Formula; Symmetry; System; Functional; Relative surface-state contribution to the ballistic conductance (states with over 75% weight within 5 Å of the surface) [%]
aluminum; Fm-3m; freestanding 5.07-nm-thick (111)-oriented thin film, 22 monolayers, 300 K, transport along [10-1], projected onto atomic spheres; DFT-r2SCAN; 0.0